Calculations on polar orthorhombic (Pca21) Hf0.5Zr0.5O2 with Y on 6.25% of the cation sites, compensating vacancies on 1.56% of the O sites and uncompensated vacancies on 3.12% of the O sites (stress-free, one quasi-random Hf15Zr15Y2O61 cell, uniform polarization reversal through the tetragonal structure) with HSE06 on r2SCAN+rVV10 geometries (remark: not checked against measurements) yield an energy barrier for polarization reversal of 41.0 meV per formula unit.
Calculations on the gas-phase dissociative ionization e⁻ + Bi(NMe2)2 → Bi(NMe2)⁺ + NMe2 + 2 e⁻ with PBE0-D3(BJ)//ωB97X-D3(BJ) (remark: not checked against measurements) yield a thermodynamic energy threshold E_thr at 0 K of 8.22 eV.
Calculations on a single Mo adatom on 3% biaxially tensile-strained Rh(111) with RPBE (remark: not checked against measurements) yield a hopping barrier along the easiest diffusion direction of 0.451 eV.
Calculations on a substitutional Cr impurity (Cr_Ti) in alpha-Ti (P63/mmc) with DFT (PBEsol) (remark: this method missed its lab check) yield a lowest principal elastic dipole moment (positive sign: defect expands the lattice) of -4.2 eV, a second-largest principal component of the elastic dipole tensor (positive if the defect expands the lattice) of -3.0 eV and a largest principal value of the elastic dipole tensor (positive for lattice expansion) of -3.0 eV.
Calculations on Si–C bond cleavage in the SiC or SiCO cluster model SiF3-CH2SiH3 by OH⁻ in aqueous solution (3 extra explicit H2O, [etchant] = 1 M, associative pathway) with PBE0-D3(BJ)/SMD//B3LYP-D4 (remark: this method missed its lab check; the change with temperature is unreliable) yield a log10 k (Eyring, per bond, k in s⁻¹, 80 °C, 1 M etchant) of -7.0.
With r2SCAN+rVV10, we obtain for the etch step F2(g) → F (near the surface, with no covalent bond to it) + F (on 1 B) (F2 breaking its F-F bond) on monolayer h-BN (1.35 nm² supercell) (remark: not checked against measurements; a spin crossing wasn't calculated; a structure isn't fully relaxed) a reverse activation barrier of 0.32 eV.
Calculations on the conversion of surface-bound IrF6 and AlH3 into surface-bound IrF5 and AlH3F on Ir(111) with r2SCAN+rVV10//rev-vdW-DF2 (remark: this method puts whole depositions too far uphill; a bond is so stretched that an adsorbate may be little more than its pieces) yield a reaction energy at infinite separation of the adsorbed species of -3.39 eV.
With r2SCAN meta-GGA, we obtain for WSi2 (tungsten silicide) (I4/mmm) (C11b crystal, stretched in the [101] direction, cell otherwise free to relax) (remark: not checked against measurements; in r2SCAN an instability sets in before the peak) a critical engineering strain εc at peak tensile stress of 15 %.
Calculations on a Zn atom (bonded to 5 O; to 4 O without the defect; 3.53 Å from the defect) at interstitial H (charge -1; as a hydroxyl; nearest metals Zn at 2.5 Å, Ga at 2.6 Å, Zn at 2.6 Å, Zn at 2.6 Å and Zn at 2.6 Å) in amorphous Ga-Zn oxide (Ga:Zn = 1:1) with r2SCAN meta-GGA (remark: not checked against measurements; a learned potential made the glass; it may ionize in a larger cell; metals trap two of the electrons, and in HSE06 such forms are almost never as stable as charge +1; includes a lasting rearrangement of the glass; without the cell's charged background, about 0.2 eV higher per unit of positive charge; with the core hole its sign may differ) yield an initial-state chemical shift of the Zn 1s binding energy from its mean in the defect-free film of -0.11 eV and an initial-state chemical shift of the Zn 1s XPS binding energy from the same atom's defect-free value of 0.04 eV.
With r2SCAN+rVV10, we obtain for the reaction OctSH → C8H17S* + H* (by S-H scission, opening one of the surface's Si-O bonds; OctSH = 1-octanethiol) on amorphous SiO2 film surface with an areal OH density of 4.1/nm² (2.90 nm² surface unit cell) (remark: one patch of a glass that a learned potential made; the slab has a lower form) a Bader charge on the reacting Si atom in the transition state of 3.25 e, a Bader charge on the reacting O atom in the transition state of -1.56 e, a Bader charge on the reacting S atom in the transition state of -0.57 e and a Bader charge on the reacting H atom in the transition state of 0.49 e.
Calculations on gaseous MgF(NH2)⁻ (doublet, anion of: amidofluoromagnesium) with ωB97X-D3(BJ) yield a Mg–F separation of 1.830 Å, a Mg–N separation of 1.954 Å and a θ(F–Mg–N) of 123 degrees.
With r2SCAN + harmonic transition-state theory, we obtain for O diffusing interstitially in Nb (Im-3m) (p(O2) = 1 bar, dilute-solution approximation, compound formation neglected) (remark: this method missed its lab check on diffusivities; beyond the dilute limit, so only a formal value) a log₁₀ of the permeability Φ (atoms m⁻¹ s⁻¹) at 100 °C of 60.8, a log₁₀ of the permeability Φ (atoms m⁻¹ s⁻¹) at 400 °C of 41.7 and a log₁₀ of the permeability Φ (atoms m⁻¹ s⁻¹) at 800 °C of 32.9.